Formula  Space group  System  Method  Remark  Result
orthorhombic Sb2Se3  Pnma  Co on Sb's site, site 4c at 0.36 0.25 0.96, in the growth that favours it most  r²SCAN+rVV10 with HSE06 band edges  -  formation energy E_f of the defect with charge -4 for a Fermi level at the top of the valence band 6.00 eV
L21 Ni2NbSn  -  (100) face, top layer half a layer of NbSn, then 2 Ni  r2SCAN  -  direction-averaged surface stress (tensile positive) 1.7 N/m
MgNb2O6 (magnesium niobate)  Pbcn, no. 60  (010) face, top layer 6 O, then Mg, from the bulk band edges  HSE06  -  EA 3.34 eV
Ag1 Ge1 O5 Ta1  C2/c, no. 15  (110) face, top layer O, then AgGe  r2SCAN  -  perpendicular relaxation of the outermost oxygen atoms away from the slab's central plane -0.12 angstrom
H7 Mg3 Mn1  P6_3/mmc, no. 194  (11-20) face, top layer half a layer of H, then Mg3MnH3  r2SCAN  -  perpendicular relaxation of the outermost hydrogen atoms away from the slab's central plane -0.02 angstrom
AgCu2PS4  I-42m  interstitial H, in the growth that favours it most  r²SCAN with HSE06 band edges  -  midgap formation energy 1.96 eV
rutile tin dioxide  -  F substitutional on O (FO)  HSE06  -  Ec − ε(0/+) 0.03 eV
half-Heusler ThRhSb  -  (111) face, top layer Sb, then Rh, from the bulk band edges  HSE06  -  IP 5.39 eV
La3 P2 Te1  P-3m1, no. 164  (0001) face, top layer half a layer of Te, then La  r²SCAN+rVV10  -  E_vac − EF 4.58 eV
As2 K4 Zn1  R-3m, no. 166  -  r²SCAN+rVV10 with HSE06 band edges  -  p-type doping limit above the VBM 0.73 eV; EC − EF at the n-type dopability limit -1.09 eV
SrNbO3  Pnma  (100) surface, ending in O over SrNbO  r2SCAN  -  direction-averaged surface stress (tensile positive) 0.9 N/m
monoclinic ZrO2  P21/c  Ru on Zr's site  DD-RSH-CAM  -  ε(+/3+) − Ev 0.71 eV; Ec − ε(+/3+) 5.56 eV; ε(2-/-) − Ev 4.50 eV; Ec − ε(2-/-) 1.77 eV; ε(3-/2-) − Ev 5.68 eV; Ec − ε(3-/2-) 0.59 eV
Mo2Se3S  P3m1  S vacancy  r²SCAN+rVV10 with HSE06 band edges  -  number of singly occupied orbitals in the 0 charge state 0.00; number of singly occupied orbitals in the -1 charge state 1
Al2 Ru3 Si3  P-1, no. 2  vanadium substitutional on Ru, most favourable growth environment for this defect, position 2i, (x, y, z) = (0.04, 0.29, 0.42)  r²SCAN with HSE06 band edges  further charges may be stable  formation energy E_f of the defect with charge -2 for a Fermi level at the top of the valence band 1.17 eV; formation energy E_f of the defect with charge -3 for a Fermi level at the top of the valence band 1.49 eV
Ca1 O2 S1 Sn1  P4mm, no. 99  (100) face, top layer CaO, then SnOS, from the bulk band edges  HSE06  -  EA 2.83 eV
S2 Sc2 Se1  Immm, no. 71  (103) face, top layer S, then Sc2Se  r2SCAN  -  direction-averaged surface stress (tensile positive) 1.4 N/m
HfSiO4  I41/amd  F on O's site next to Y on Hf's site  r2SCAN  -  metastable ε(-/0) − Ev 5.76 eV
Al3 B1 C3  P6_3cm, no. 185  C self-interstitial (C_i)  r²SCAN with HSE06 band edges  -  0–0 transition energy for electron capture starting from charge state -1 1.49 eV; lattice reorganization energy λ (e⁻ capture, initial q = -1) 0.48 eV; average phonon energy ⟨ħω⟩ for electron trapping at a defect of charge -1 92 meV; lower limit of the Huang-Rhys parameter for electron capture at q = -1 5.2; classical activation energy for non-radiative electron capture by a centre of charge -1 0.53 eV; peak emission energy Eem for electron capture at charge -1 (if radiative) 1.01 eV
Cd1 O6 Rb2 Se2  R-3m, no. 166  Cd antisite on the Rb site (CdRb)  r²SCAN with HSE06 band edges  -  ε(0/+) − Ev 2.91 eV; Ec − ε(0/+) 2.54 eV; ε(-/0) − Ev 3.38 eV; Ec − ε(-/0) 2.06 eV
ErNiC2  Amm2  neutral C vacancy, C-rich  r2SCAN  -  unrelaxed defect formation energy 2.18 eV; change in net magnetisation with 4f moments omitted 0.0 μ_B
Cu2 Mg1 S1 Se3 Si1  Cm, no. 8  vacant Cu site (VCu)  r²SCAN with HSE06 band edges  -  ε(-/0) − Ev 0.14 eV; Ec − ε(-/0) 2.08 eV
PrHo3S6  P21/m  Ho vacancy, site 2e at 0.44 0.25 0.33, in the growth that favours it most  r²SCAN with HSE06 band edges  further charges may be stable  midgap formation energy 2.28 eV
monoclinic silver carbonate  -  (11-1) face, top layer Ag, then 2 O  r2SCAN  -  direction-averaged surface stress (tensile positive) 0.4 N/m
half-Heusler DyPtSb  -  (110) face, top layer DyPtSb, then DyPtSb  r2SCAN  -  γ_surf 1.27 J m-2
Al1 Si1 Y1  Cmcm, no. 63  (130) face, top layer Si, then Y  r2SCAN  -  γ_surf 1.10 J m-2
Cu2MgSiSeS3  Cm  interstitial H  r²SCAN with HSE06 band edges  -  ε(0/+) − Ev 1.01 eV; Ec − ε(0/+) 1.68 eV; ε(-/0) − Ev 1.37 eV; Ec − ε(-/0) 1.31 eV
Fe(BF4)2  C2/m  (110) surface, ending in F over F and B  r²SCAN+U+rVV10  -  m_loc of the uppermost Fe sites 3.49 μ_B
Sm5Tl3  I4/mcm  (100) surface, ending in Sm over Tl  r2SCAN  -  E_vac − EF 3.37 eV
Tb3ONSe2  C2/m  N vacancy, in the growth that favours it most  r²SCAN with HSE06 band edges  further charges may be stable  formation energy E_f of the defect with charge +3 for a Fermi level at the top of the valence band -3.89 eV; formation energy E_f of the defect with charge +2 for a Fermi level at the top of the valence band -2.88 eV; formation energy E_f of the defect with charge +1 for a Fermi level at the top of the valence band -1.11 eV
B1 Ru2 Sr1 Zn2  P4/mmm, no. 123  (101) face, top layer half a layer of RuB, then Zn  r2SCAN  -  perpendicular relaxation of the outermost ruthenium atoms away from the slab's central plane -0.11 angstrom; perpendicular relaxation of the outermost boron atoms away from the slab's central plane -0.03 angstrom
Sr2Cr3As2O2  I4/mmm  dilute Al solute  r2SCAN  it replaces Cr; with a chemical potential of -0.24 eV for the replaced atom  ΔH_sol (elemental solute reference) -1.66 eV
cubic boron nitride  -  complex of an O substitutional on N and a vacant B site (ON–VB)  r2SCAN  -  ε(0/+) − Ev 0.08 eV; ε(-/0) − Ev 1.68 eV; ε(2-/-) − Ev 2.44 eV